DFT results

Task: estimate the r2SCAN+rVV10 result for LiGa2AsSe2 [I-4m2, #119].
Answer: rigidity modulus 25 GPa and Young's modulus E 65 GPa

Q: What does r2SCAN give for Ba3O2 [I4_1md, #109]?
A: The rigidity modulus is 7 GPa and the Young's modulus E is 19 GPa.

Task: estimate the r2SCAN+U result for layered LiCrO2 [R-3m].
Answer: rigidity modulus 87 GPa and Young's modulus E 216 GPa

Q: What does r2SCAN give for LaCu5Sn [Pnma, #62]?
A: The rigidity modulus is 47 GPa and the Young's modulus E is 123 GPa.

Q: What does r2SCAN+U give for Li4Fe5Ti2O12 [P2_1, #4]?
A: The rigidity modulus is 73 GPa and the Young's modulus E is 184 GPa.

Task: estimate the r2SCAN result for BiInO4 [P2_1/c, #14].
Answer: rigidity modulus 67 GPa and Young's modulus E 175 GPa

Q: What does r2SCAN+rVV10 give for CuIn3As2Se2 [Cmm2]?
A: The rigidity modulus is 25 GPa and the Young's modulus E is 65 GPa.

Task: estimate the r2SCAN+rVV10 result for Cu2SiTe3 [Cc, #9].
Answer: rigidity modulus 29 GPa and Young's modulus E 75 GPa

Task: estimate the PBEsol result for Fe8Ni [I4/mmm].
Answer: rigidity modulus 82 GPa and Young's modulus E 215 GPa

Q: What does r2SCAN+U give for Na2Ni7O14 [P-1, #2]?
A: The rigidity modulus is 40 GPa and the Young's modulus E is 100 GPa.

Q: What does r2SCAN+rVV10 give for GeAsSe [Pnna, #52]?
A: The rigidity modulus is 17 GPa and the Young's modulus E is 43 GPa.

Task: estimate the r2SCAN result for TiTa2W2Cu2 [I4/mmm, #139].
Answer: rigidity modulus 63 GPa and Young's modulus E 171 GPa

Q: What does r2SCAN+rVV10 give for La5Zn2O2 [Ima2, #46]?
A: The rigidity modulus is 18 GPa and the Young's modulus E is 49 GPa.

Task: estimate the r2SCAN result for MgPt5Si [P4/mmm, #123].
Answer: rigidity modulus 85 GPa and Young's modulus E 225 GPa

Task: estimate the r2SCAN result for LuInO3 [Ibca].
Answer: rigidity modulus 64 GPa and Young's modulus E 170 GPa

Task: estimate the r2SCAN result for GaAlTe3 [Cc, #9].
Answer: rigidity modulus 18 GPa and Young's modulus E 44 GPa

Task: estimate the r2SCAN result for AgMg2GaS4 [Pmn21].
Answer: rigidity modulus 21 GPa and Young's modulus E 56 GPa

Task: estimate the r2SCAN result for VW2MnB4 [Pmm2, #25].
Answer: rigidity modulus 215 GPa and Young's modulus E 521 GPa

Task: estimate the r2SCAN result for RhPt [R-3m].
Answer: rigidity modulus 111 GPa and Young's modulus E 295 GPa

Q: What does r2SCAN+U give for CaNiO2 [R-3m, #166]?
A: The rigidity modulus is 88 GPa and the Young's modulus E is 223 GPa.

Q: What does r2SCAN+rVV10 give for La3SiCl3 [I4_132, #214]?
A: The rigidity modulus is 19 GPa and the Young's modulus E is 48 GPa.

Task: estimate the r2SCAN+D4 result for Sc2Ti2O7 [C2/m, #12].
Answer: rigidity modulus 51 GPa and Young's modulus E 138 GPa

Task: estimate the r2SCAN result for CsErZnO3 [Cmcm, #63].
Answer: rigidity modulus 28 GPa and Young's modulus E 73 GPa

Task: estimate the r2SCAN+rVV10 result for Ca8Ga2Al [C2/m].
Answer: rigidity modulus 19 GPa and Young's modulus E 47 GPa

Task: estimate the r2SCAN result for DyNiSi [Pnma].
Answer: rigidity modulus 66 GPa and Young's modulus E 167 GPa

Task: estimate the r2SCAN result for WSi35C36 [P3m1, #156].
Answer: rigidity modulus 189 GPa and Young's modulus E 443 GPa

Task: estimate the r2SCAN result for RbAgZrS3 [P2_1/m, #11].
Answer: rigidity modulus 19 GPa and Young's modulus E 49 GPa

Q: What does r2SCAN give for CaRh2Si2 [I4/mmm, #139]?
A: The rigidity modulus is 84 GPa and the Young's modulus E is 207 GPa.

Q: What does PBEsol give for LiTiCoGe [F-43m, #216]?
A: The rigidity modulus is 98 GPa and the Young's modulus E is 243 GPa.

Q: What does r2SCAN+rVV10 give for MgCuAs [Pnma, #62]?
A: The rigidity modulus is 42 GPa and the Young's modulus E is 110 GPa.

Q: What does r2SCAN+rVV10 give for Cs6SBr4 [R-3c, #167]?
A: The rigidity modulus is 7 GPa and the Young's modulus E is 16 GPa.

Task: estimate the r2SCAN result for Sc4GaS3 [I4/mmm].
Answer: rigidity modulus 63 GPa and Young's modulus E 154 GPa